Calculated properties

Q: What does r²SCAN give for polar orthorhombic (Pca21) Hf0.5Zr0.5O2 with Sr on 3.12% of the cation sites and compensating vacancies on 1.56% of the O sites (biaxially strained (-1%) (111) film, one Zr16Hf15SrO63 special quasi-random supercell, monodomain state, direction 1 the long axis and direction 3 the polar axis, with P measured from fluorite) (remark: not checked against measurements)?
A: The e33 is -1.49 C/m2, the e31 is -1.46 C/m2, the e32 is -1.74 C/m2, the e15 is -0.23 C/m2 and the e24 is 0.63 C/m2.

Q: What does harmonic transition-state theory on r²SCAN+rVV10//rev-vdW-DF2 give for the reaction CH3C(CH2)CH3* → CH3C(CH2)CH2* + H* on Mo/N-terminated β-Mo2N(001) (remark: the same calculation in rev-vdW-DF2 missed its lab check on barriers)?
A: The log10(k1/s⁻¹), forward step, T = 200 °C is 8.9, the log10(k1/s⁻¹), forward step, T = 300 °C is 9.6, the log10(k1/s⁻¹), forward step, T = 400 °C is 10.0, the log10 of the site-normalized backward rate constant in s⁻¹ at unit coverages, 300 °C is 5.3 and the log10 of the probability of reaction per surface impingement from the gas at 300 °C is 0.0.

Q: What does a mean-field microkinetic model on rev-vdW-DF2 (worse than guessing on published processes) give for thermal ALD of Al3Sc on Al/Sc-terminated Al3Sc(111) from Sc(Me-amd)Cp2, then AlI3, then H2 (doses: 10 Pa for 2 s then 100 Pa for 10 s then 100 Pa for 10 s, with 5 s purges, Me-amd: N,N'-dimethylacetamidinate) (remark: this model missed its lab check; the model has no sink for the precursor's carbon, so any that stays limits growth; saturation is unsure, as dense layers rebuild the surface; no growth of Al3Sc, with solid AlN favoured; that may be false, as this functional puts deposition too far uphill)?
A: The net Al atom uptake per ALD cycle at 100 °C is 0.00 atoms/nm² and the net Sc atom uptake per ALD cycle at 100 °C is 0.00 atoms/nm².

Task: estimate the transition-state theory on PBEsol with r²SCAN+rVV10's prefactor result for an Ag monomer at a close-packed step on Cu(100) (remark: the same calculation in r2SCAN+rVV10 missed its lab check on barriers; the prefactor is assumed, and may be tenfold off).
Answer: per-path rate constant for interlayer exchange down the step at 25 °C 0.22 s⁻¹, per-path rate constant for interlayer exchange down the step at 100 °C 90 s⁻¹, per-path rate constant for interlayer exchange down the step at 250 °C 87000 s⁻¹ and per-path rate constant for interlayer exchange down the step at 400 °C 3.9e+06 s⁻¹

Q: What does scalar-relativistic PBE0 give for an isolated pair of neutral H and Lu atoms (lowest electronic state found, relative to the separate atoms) (remark: not checked against measurements)?
A: The pair potential V(r) at r = 0.7 Å is 40.93 eV, the pair potential V(r) at r = 0.8 Å is 24.67 eV, the pair potential V(r) at r = 0.9 Å is 15.01 eV, the pair potential V(r) at r = 1 Å is 8.916 eV, the pair potential V(r) at r = 1.1 Å is 4.881 eV and the pair potential V(r) at r = 1.2 Å is 2.122 eV.

Q: What does LAK ΔSCF on r²SCAN geometries give for an O atom (neighbours Zn at 1.91 Å (which has 4 O), In at 2.07 Å (5 O), In at 2.18 Å (6 O); 2.35 Å from the defect) at an O vacancy holding one H (charge +1; as H on metal; the missing O was bonded to 2 In, 1 Ga and 1 Zn; nearest metals In at 2.0 Å, In at 2.2 Å, Zn at 2.5 Å, Ga at 2.8 Å and Zn at 3.6 Å) in amorphous 5:1:3 indium-gallium-zinc oxide (remark: not checked against measurements; a learned potential made the glass; the structure isn't a minimum in HSE06; without the cell's charged background, about 0.2 eV higher per unit of positive charge)?
A: The oxygen 1s core-level binding energy minus its mean value in the film without defects is -0.43 eV.

Q: What does scalar-relativistic r²SCAN give for an isolated system of one neutral yttrium atom and one neutral gold atom (for the lowest-energy unrestricted determinant found)?
A: The net unpaired electron count at an internuclear distance of 0.35 Å is 2, the net unpaired electron count at an internuclear distance of 0.4 Å is 2, the net unpaired electron count at an internuclear distance of 0.45 Å is 4, the net unpaired electron count at an internuclear distance of 0.5 Å is 4, the net unpaired electron count at an internuclear distance of 0.6 Å is 4 and the net unpaired electron count at an internuclear distance of 0.7 Å is 2.

Q: What does HISS give for an O-for-N substitution in beta-Si3N4 (N site with Si coordination number 3 and average bond distance 1.74 Å, supercell moment 1 μB for charge -2, 0 μB for charge -3, metastable atomic arrangement for charge -3) (remark: it has rearranged away from the named sites; one charge is never the lowest (negative U); such values missed their lab check)?
A: The lattice relaxation energy in charge state -2, starting from the relaxed structure of charge state -3 is 1.23 eV, the S (q = -2, from the q = -3 geometry) is 22, the 1D effective phonon energy ħΩ, charge -2, -2/-3 CCD is 51 meV, the lattice relaxation energy in charge state -3, starting from the relaxed structure of charge state -2 is 1.26 eV, the S (q = -3, from the q = -2 geometry) is 20 and the 1D effective phonon energy ħΩ, charge -3, -2/-3 CCD is 59 meV.

Q: What does RPBE//rev-vdW-DF2 give for the reaction cyclo[CH2CHCHCHCHCH]* → C6H6* + H* on Al-terminated Al3Ti(110) (remark: not checked against measurements)?
A: The energy of reaction with all species adsorbed separately is -0.46 eV.

Task: estimate the PBE0-D3(BJ)//ωB97X-D3(BJ) result for the gas-phase electron-impact dissociative ionization e + SiFClBr → SiFBr⁺ + Cl + 2e (remark: not checked against measurements).
Answer: thermochemical reaction threshold ΔE(0 K) 12.65 eV

Q: What does r²SCAN on r²SCAN+rVV10 geometries give for a C atom (in C3H7Cl2Si; bonded to 2 H and 2 C) of the adsorbed product of the step O-H* + Si(nPr)Cl3 → O-Si(nPr)Cl2* + HCl on amorphous SiO2 with 4.1 OH per nm² (coverage 0.69 per nm²) (remark: one small patch, and a learned potential made the glass; the surface is metastable, as it has a lower form; the product may have lower forms)?
A: The Bader atomic charge q(C) in the electronic ground state is 0.12 e, the Bader charge of C with the core hole (hole charge included) is -1.06 e and the screening electrons gained by the adsorbate with the core hole (Bader count, which overstates charge transfer) is 0.05.

Task: estimate the RPBE//rev-vdW-DF2 result for the reaction SiH3SiHSiH3* → SiH3SiH* + SiH3* on Mo/Si-terminated tetragonal MoSi2(110) (remark: an adsorbate has partly split).
Answer: forward activation barrier from the adsorbed reactant 0.53 eV